compound, symmetry, case, method, remark, result, expt.
ScLiGaAl, Pmmm, -, SevenNet-l3i5 (machine-learned potential), doubtful: it relaxed to a cell whose proportions differ from the given one's by over 8%, E_form -0.42 eV atom⁻¹, -
Au-Al compound AuAl, "P4/nmm, tetragonal", -, HSEsol, -, calculated band-gap energy 0.00 eV, "AuAl (phase not stated): band gap = 0 eV (metallic, no gap)"
Al4BNP4, "R3m, rhombohedral", -, r²SCAN+SOC, -, calculated band-gap energy 0.90 eV, -
Au2Al2S2TeSe, "P1, triclinic", -, B3PW91, -, calculated minimum direct band gap 3.136 eV, -
indium aluminum arsenide InAl3As4, "Cm, monoclinic", -, PBEsol, -, atomic volume 24.0 Å³ per atom, -
MgTaIr2, P4/mmm, -, SevenNet-l3i5 (machine-learned potential), -, Voigt–Reuss–Hill shear modulus 58.16 GPa; isotropic Young's modulus in the Voigt–Reuss–Hill (VRH) scheme 155.3 GPa; C11 266.2 GPa; C12 116.6 GPa; C13 123.3 GPa; C33 181.8 GPa, -
Ga2SeSTe, "Cc, monoclinic", -, HISS, -, calculated band-gap energy 3.15 eV, -
tin germanide SnGe5, "Imm2, orthorhombic", +4.5% biaxial (010) strain at constant perpendicular cell length, GFN1-xTB (tight binding), -, total energy per atom referenced to zero strain 45.22 meV per atom; mean in-plane stress (negative in compression) 5.528 GPa, -
Ca-Pt-Zn compound Ca2PtZn, "Amm2, orthorhombic", -, PBEsol, without LO-TO splitting, top zone-centre optical mode 213 cm⁻¹, -
CaMgSn2O6, R3, -, LDA, -, effective mass of electrons 0.32 m0, -
Pb2CdSe2Te, "P-3m1, trigonal", -, PBEsol, -, hole conductivity effective mass (directional harmonic mean) 0.605 m0; Voigt–Reuss–Hill shear modulus 21.54 GPa; isotropic Young's modulus in the Voigt–Reuss–Hill (VRH) scheme 57.19 GPa; C11 80.06 GPa; C12 42.33 GPa, -
H5NI2, Imm2, -, PET-MAD-S 1.6+D3(BJ) (machine-learned potential), -, atomic volume 19.3 Å³ per atom, -
alpha-NaFeO2-type SrHfN2, -, -, r2SCAN, -, E_form -1.67 eV atom⁻¹, -
Hf-Ti-In compound HfTiIn, "P4/nmm, tetragonal", -, PET-OMat-S (machine-learned potential), -, atomic volume 21.6 Å³ per atom, -
Rh4Co, I4/m, -, HSE06, -, E_form -0.10 eV atom⁻¹, -
strontium gallium tin silicide Sr3Ga2SnSi, "Imm2, orthorhombic", strained +2.25% in shear between [001] and [100], PBEsol, -, lowest q = 0 optical phonon frequency ν_opt (minus sign if imaginary) 57.41 cm⁻¹, -